Computed values

| crystal | symmetry | case | method | remark | result | lab value |
|---|---|---|---|---|---|---|
| Cd1 Hg5 S5 Se1 | P3m1, #156 | - | GGA-PBEsol | - | B0 58 GPa | - |
| Ag4 Br5 Na1 | C2/m, #12 | - | PET-OMat-S (machine-learned potential) | - | cell volume per atom 25.4 A^3/atom | - |
| Hf2TiSe3Te3 | Cm | sheet, 2 layers | r²SCAN | - | work function Φ 4.96 eV | - |
| CdScInO4 | R3m | (11-20) surface, 5.2 Å film | HSE06+D3(BJ) | - | conduction band minimum below the vacuum level 3.58 eV | - |
| InAlN2 | R-3m | (11-20) surface, 6.2 Å film | r²SCAN+D4 | - | surface energy per unit area 2.11 J/m² | - |
| ordered Hf0.5Zr0.5Mo2 | F-43m, #216 | Ta substituting for Zr (TaZr), 1/4 substitution | optB88-vdW | doubtful: it includes the strain energy of another functional's geometry | energy of substitution 0.57 eV | - |
| chalcopyrite CuGaSe2 (110) | I-42d, #122 | 6.0 Å thick film | LDA | - | theoretical electronic band gap 0.81 eV | bulk CuGaSe2 (chalcopyrite, I-42d): band gap 1.73 eV (low temperature) |
| rock-salt SrTe | Fm-3m | (110) surface, 11.9 Å film | SCAN | doubtful: it includes the strain energy of another functional's geometry | surface energy per unit area 0.67 J/m² | - |
| ordered W0.5Mo0.5Ge0.5Si1.5 (010) | Amm2, #38 | 9.1 Å thick film | r²SCAN | - | work function Φ 4.27 eV | - |
| C3 Ge1 Si4 | P-43m, #215 | neutral Si-on-C antisite defect (SiC), 32-atom simulation cell, with respect to the elemental phases | PET-OMAD-S (machine-learned potential) | - | formation enthalpy 0.57 eV | - |
| Hf2 Se6 Zr1 | C2/m, #12 | 2D sheet, thickness 1 layer | PET-MAD-S 1.6+D3(BJ) (machine-learned potential) | - | cleavage energy 0.34 J/m² | - |
| Cd3 Se2 Te1 (110) | Cmc2_1, #36 | 4.3 Å thick film | r²SCAN | - | average nearest-neighbour interatomic distance 2.618 Å; vertical distance between the film's topmost and bottommost nuclei 3.337 Å; minimum nearest-neighbour distance 2.587 Å | - |
| ordered NiPS1.5Te1.5 | Cm, #8 | - | LDA | doubtful | electronic density of states near the Fermi level (within about 0.2 eV) 0.389 states/eV per atom | - |
| Ca4 O1 S11 Zr4 | P1, #1 | - | GGA-PBE | - | average bond length from S to its 3 closest atoms 2.662 Å | - |
| Pb4 Sn1 Te5 (11-20) | R-3m, #166 | 4.5 Å thick film | PET-MAD-S 1.6 (machine-learned potential) | - | surface energy per unit area 0.22 J/m² | - |
| AuCu2Sn | Cmcm | - | GGA-PBEsol | - | cell volume per atom 15.4 A^3/atom | - |
| LaIn3 | Pm-3m | - | GGA-PBE | - | cell volume per atom 27.7 A^3/atom | - |
| TaN | P63/mmc | (10-10) surface, 7.6 Å film | r²SCAN | doubtful: it includes the strain energy of another functional's geometry | surface energy per unit area 2.38 J/m² | - |
| Si3N4 | - | (0001) film, about 7 Å thick, with P for the outermost N | LDA | - | ionization potential 6.03 eV | - |
| O4 P1 Y1 | - | (100)-oriented film, thickness ≈ 10 Å | LDA | - | ionization potential 7.38 eV | - |
| 3R-CuInO2 (11-20) | - | 10.1 Å thick film | GGA-PBE | - | conduction band minimum below the vacuum level 4.39 eV | - |
| ThCl4 | I41/amd | (110) surface, 11.9 Å film | r²SCAN+rVV10 | - | conduction band minimum below the vacuum level 4.43 eV | - |
| tetragonal SrZrO3 | I4/mcm, #140 | - | r²SCAN | - | Γ-point frequency of the computational cell's topmost phonon branch 807.7 1/cm | - |
| HfO2 | P42/nmc | (100) surface, 3.6 Å film | HSE06@PBE | - | conduction band minimum below the vacuum level 1.69 eV | HfO2 (phase not stated): electron affinity 2.5 eV |